How well do first-principles methods describe elpasolite Rb2KGaF6?

Lattice constant a: calculated: DFT-PBE 8.965 Å; DFT-PBEsol 8.817 Å; hybrid DFT (HSE06) 8.885 Å | measured: 8.807 Å (cubic Fm-3m)